Computed values

compound; system; theory; remark; ground-state Bader charge of Ta [e]; final-state partial charge on Ta from Bader analysis, including the charge of the core hole [e]
bare cubic TaN(100), distorted; "surface Ta atom (bonded to 5 N, and to In of the adsorbate; 0.6 Å below the adsorbate-free surface's top heavy atom) beside reacted InMe3 (split into CH3In (on Ta) and 2 × CH3 (on Ta)), coverage 0.65 per nm²"; r2SCAN on r2SCAN+rVV10 geometries; "the thin slab distorts; the surface is metastable, as it has a lower form; other products may be lower"; 1.75; 1.21